Calculated properties

crystal  symmetry  case  functional  remark  result  observed
CsRbO2  C2/c  on the lattice of CsKO2  LAK  -  hole eff. mass (directional harmonic avg.) 3.756 m_0  -
cinnabar-type mercuric oxide  -  -  r2SCAN+D3(BJ)  -  hole eff. mass (directional harmonic avg.) 1.561 m_0  -
Li2CdSiS2Se2  Pc  -  DFT (LDA)  -  hole eff. mass (directional harmonic avg.) 0.932 m_0  -
CH4N2O  P21212  -  vdW-DF-cx  -  hole eff. mass (directional harmonic avg.) 2.946 m_0  -
KFeHf2O6  Amm2  -  DFT (r2SCAN)  not the ground state  hole eff. mass (directional harmonic avg.) 1.782 m_0; largest atomic spin magnetic moment 4.029 Bohr magnetons  -
SnGeSe2  Pm  -  DFT (LDA)  -  hole eff. mass (directional harmonic avg.) 0.331 m_0  -
CsMg2Cd2As3  Pmmm  -  TASK  -  hole eff. mass (directional harmonic avg.) 0.530 m_0  -
Cu2ZnHfS4  I-4  -  DFT-PBEsol  doubtful  hole eff. mass (directional harmonic avg.) 0.813 m_0  -
C6H9N3S2  P2_1  -  rVV10  doubtful  hole eff. mass (directional harmonic avg.) 3.698 m_0  -
TlNbOBr4  C2  (010) biaxial strain, ε∥ = +1.6%, ε⊥ = 0  r2SCAN+rVV10  -  hole eff. mass (directional harmonic avg.) 0.610 m_0; strain energy Es 1.548 meV/atom; average of the two in-plane principal stresses (tension taken as positive) 0.643 GPa  -
In3GaAl2Sb6  C222  -  AM05  doubtful: the gap is so narrow that the bands may be inverted  hole eff. mass (directional harmonic avg.) 0.046 m_0  -
Al2SeS  P-6m2  -  MS2  -  hole eff. mass (directional harmonic avg.) 0.623 m_0  -
Y6ScAlN8  P2/m  -  r2SCAN+rVV10  -  hole eff. mass (directional harmonic avg.) 0.395 m_0  -
Cs2Li2NiPdSe4  Pmm2  -  DFT-PBEsol  doubtful  hole eff. mass (directional harmonic avg.) 1.651 m_0  -
SrMnWO6  P312  -  hybrid DFT (HSE06)  -  hole eff. mass (directional harmonic avg.) 2.383 m_0; Hill-averaged shear modulus GH 51.00 GPa; Hill Young's modulus EH 132.5 GPa; C11 248.1 GPa; C12 109.7 GPa; C13 58.39 GPa  -
Pb2LiCuS2F2  P-4m2  -  DFT (r2SCAN)  doubtful  hole eff. mass (directional harmonic avg.) 1.415 m_0  -
rhombohedral BiAlO3  R3c  +2.4% uniaxial strain along [11-20]  DFT-PBEsol  doubtful  hole eff. mass (directional harmonic avg.) 1.427 m_0  -
chalcopyrite cadmium silicon phosphide  -  (001) biaxial strain, ε = -1.5%  DFT-PBEsol  -  hole eff. mass (directional harmonic avg.) 0.279 m_0; strain energy Es 3.299 meV/atom; average of the two in-plane principal stresses (tension taken as positive) -1.641 GPa  unstrained CdSiP2 (chalcopyrite, I-42d): hole mass 0.7 m_e
carbon dioxide  Pbcn  -  TASK  doubtful  hole eff. mass (directional harmonic avg.) 4.230 m_0  -
Al3BAs4  R3m  -  DFT-PBEsol  -  hole eff. mass (directional harmonic avg.) 0.173 m_0  -
NaInHfF6  P312  (10-10) biaxial strain, ε = +3%  DFT-PBEsol  -  hole eff. mass (directional harmonic avg.) 1.589 m_0; strain energy Es 1.701 meV/atom; average of the two in-plane principal stresses (tension taken as positive) 0.761 GPa  -
C18H12As4  P-1  -  BEEF-vdW  doubtful: the cells may differ in a second way, such as a distortion that only some of them made, so their differences needn't come from the stated change  hole eff. mass (directional harmonic avg.) 0.823 m_0  -
In3Al2B3P8  P222  (010) biaxial strain, ε∥ = +2%, ε⊥ = 0  MS-B86bl  -  hole eff. mass (directional harmonic avg.) 0.268 m_0; strain energy Es 9.738 meV/atom; average of the two in-plane principal stresses (tension taken as positive) 4.109 GPa  -
MoW3Te8  Imm2  (010) biaxial strain, ε∥ = +2%, ε⊥ = 0  LAK  doubtful  hole eff. mass (directional harmonic avg.) 1.127 m_0  -